First-principles data

chalcopyrite ZnGeP2 (I-42d) | derived from AMSET without the carriers' screening of phonons (r2SCAN's bands fitted to HSE06's, with spin-orbit coupling), and from the phonons' Boltzmann equation (r2SCAN) | peak n-type ZT at room temperature with the calculated lattice thermal conductivity: 0.0229